First-principles data

Calculations on HfMoN<sub>2</sub> (P-6m2, No. 187) with revPBE yield a density of states N(E) averaged over approximately E<sub>F</sub> ± 0.4 eV of 0.547 states/eV per atom.

With GGA-PBE, we obtain for the In<sub>Cu</sub><sup>0</sup> defect (site 2 of 2) in ScCu<sub>2</sub>InO<sub>4</sub> (P2/m, No. 10) (periodic cell with 32 atoms) a mean radial displacement of the defect's first coordination shell (positive outward) of 0.111 angstrom and a greatest distance moved by any host atom of 0.303 angstrom.